Formula & Case & Functional & Remark & Electronic energy of the transition state relative to the separated reactants (Si-O forms, H-O forms, Si-H breaks, O-O breaks and H transfer) [kJ/mol] \\
\hline
oxidation of the Si–H bond in the silicon cluster model Si(SiH$_{3}$)$_{3}$–H by peracetic acid in water & +3 explicit H2O, 1 M etchant, 1-step oxidation & ωB97M-V/SMD//B3LYP-D4 & this method missed its lab check & 93.4 \\